DFT results

- AlMnO5Y (Pbam, #55): r2SCAN+U specific heat at constant volume at 298 K 0.557 J/(g K)
- DyLiO2 (Pnma, #62), at 300 K: r²SCAN phonon thermal conductivity along the a axis 6.5 W m⁻¹ K⁻¹, lattice thermal conductivity κl in the b direction 7.2 W m⁻¹ K⁻¹, κL,c 4.7 W m⁻¹ K⁻¹
- LaMg2N4Ta (Pmn21, #31), at 300 K: r²SCAN median phonon MFP for thermal transport 120 nm, median group velocity of heat-carrying phonons 2.8 km s⁻¹, median lifetime of the phonons responsible for heat conduction 32 ps
- Al2O6SiSr (C2/c, #15): r²SCAN high-frequency dielectric constant 2.70, lattice contribution to the permittivity ε_latt 5.24, refr. index 1.64, birefringence 0.042, below-bandgap Fresnel reflectance 0.059, electronic polarizability volume 11.3 Å³ per formula unit
- CrLa3Mn3O12Sr (R3, #146), at 600 K: r2SCAN+U κph 1.5 W m⁻¹ K⁻¹, kL (no isotope scattering) 1.5 W m⁻¹ K⁻¹, lattice thermal conductivity at a crystallite size of 100 nm 1.5 W m⁻¹ K⁻¹, lattice thermal diffusivity (D_lat) 0.46 mm²/s, volumetric specific heat at constant volume 3.33 MJ/(m³ K), heat-capacity-weighted relative anharmonic linewidth (% of phonon frequency) 7.3
- Al2Ba3Ge2 (Immm, #71): r²SCAN plasma frequency along the a axis 2.9 eV, plasma frequency along the b axis 2.0 eV, c-axis plasma frequency 0.61 eV
- MnNd4OSe6 (P63mc, #186): r2SCAN and PBEsol+U elastic constant C11 111 GPa, elastic constant C12 55.6 GPa, elastic constant C13 45.8 GPa, elastic constant C33 129 GPa, elastic constant C44 28.4 GPa
- Ru7Ta (P-6m2, #187), ruthenium 3d core state, reference: ruthenium, in space group 194: r²SCAN binding energy relative to the Fermi level 279.65 eV, ΔBE -0.35 eV, core-level binding energy shift due to initial-state effects -0.37 eV, relaxation contribution to the binding energy shift 0.02 eV
- tin tungstate (P21/c, #14): r²SCAN specific heat at constant volume at 298 K 0.315 J/(g K)
- samarium trihydride (P-3c1, #165), electron carriers: HSE06 S (600 K, doping 1e+18 cm⁻³) -381 μV/K, S (600 K, doping 1e+19 cm⁻³) -279 μV/K, S (600 K, doping 1e+20 cm⁻³) -110 μV/K
- Bi12FeO20 (I222), at 300 K: r2SCAN+U κph 0.87 W m⁻¹ K⁻¹, kL (no isotope scattering) 0.87 W m⁻¹ K⁻¹, lattice thermal conductivity at a crystallite size of 100 nm 0.83 W m⁻¹ K⁻¹, lattice thermal diffusivity (D_lat) 0.40 mm²/s, volumetric specific heat at constant volume 2.18 MJ/(m³ K), heat-capacity-weighted relative anharmonic linewidth (% of phonon frequency) 7.5
- ClMoO4Yb (P-1, #2), at 600 K: r²SCAN third-order anharmonic force in classically sampled thermal configurations as a percent of the harmonic force 20, four-phonon scattering as a percentage of all scattering of heat-carrying phonons 27, coherence contribution to lattice thermal conductivity in percent 27
- NaZn(CO3)(OH) (Pc): r²SCAN formation enthalpy -1.6 eV per atom
- 1T-PtS2 (P-3m1), electrons: r2SCAN + SOC (remark: The undoped crystal's own electrons and holes change the coefficient by 10 μV/K or more up to 10¹⁹ per cm³ at 900 K, and the second set's often at heavier doping and lower temperature too. Those values hang on the gap, and on giving electrons and holes the same relaxation time. r2SCAN usually makes a gap too narrow. HSE06 gives these bands a gap of 1.29 eV) S (600 K, doping 1e+18 cm⁻³) -698 μV/K, S (600 K, doping 1e+19 cm⁻³) -507 μV/K, S (600 K, doping 1e+20 cm⁻³) -318 μV/K, S (600 K, doping 1e+21 cm⁻³) -162 μV/K
- Gd2O5Zr (Cmcm, #63), at 300 K: r²SCAN κph 9.0 W m⁻¹ K⁻¹, kL (no isotope scattering) 9.1 W m⁻¹ K⁻¹, lattice thermal conductivity at a crystallite size of 100 nm 5.4 W m⁻¹ K⁻¹, lattice thermal diffusivity (D_lat) 4.4 mm²/s, volumetric specific heat at constant volume 2.07 MJ/(m³ K), heat-capacity-weighted relative anharmonic linewidth (% of phonon frequency) 2.1
- NaS7SiSm3 (P63, #173): r²SCAN dimensionless Fröhlich coupling strength for electrons 1.79, electron-polaron binding energy Eb 61 meV, conduction-band polaron mass 1.2 m0, Fröhlich electron-phonon coupling parameter for holes 2.44, polaron binding energy for holes 83 meV, hole polaron effective mass 2.7 m0